Calculated properties

[PBEsol] MoBaO3 in P63/mmc, bismuth-on-molybdenum substitution, 1 of 8 replaced: D(E) averaged from about 0.4 eV below to about 0.4 eV above EF = 0.362 states/eV per atom
[HSE06] ZrTi3Mn2 in P4/mmm: B0 = 144 GPa
[HSE06] Pd4Zr3Sb4 in I-42m: V/N = 22.6 Å^3/atom
[BLYP] AlAu2Pd3 in C2/m: D(E) averaged from about 0.4 eV below to about 0.4 eV above EF = 0.280 states/eV per atom
[HSE06] TaHf2S3Te3, 2D slab: D(E) averaged from about 0.4 eV below to about 0.4 eV above EF = 0.328 states/eV per atom
[LDA] ordered Zr0.5Ti0.5S2 in P2/m, 2D slab, layer count 2: electron affinity χ = 6.02 eV
[r2SCAN+SOC] (1 1 0)-oriented PdTaTiHf surface in P4mm, film 11.4 angstroms in thickness: D(E) averaged from about 0.2 eV below to about 0.2 eV above EF = 1.061 states/eV per atom
[WC] (11-20)-oriented NiAs-type TiSe surface, film 5.0 angstroms in thickness (remark: doubtful: it includes the strain energy of another functional's geometry): γ_surf = 1.13 J m-2
[PBEsol] Sn3Pb3Te5Se in C2/m: V/N = 31.4 Å^3/atom
[r2SCAN+rVV10] (1 0 0)-oriented Al3Sc5 surface in I4/mmm, film 8.7 angstroms in thickness: calculated energy band gap = 0.00 eV
[HISS+SOC] B4PAs2Sb in R3m, (11-20) surface, 3.4 Å film: ionisation energy = 6.23 eV
[PET-MAD-S 1.6 (machine-learned potential)] MgCdSeTe in R3m: elastic stiffness coefficient c44 = 14.09 GPa, Poisson's ratio (Hill) = 0.337, longitudinal sound velocity vl (polycrystalline) = 3.684 km/s, vt (polycrystal) = 1.827 km/s, Debye temperature (elastic) = 194.8 K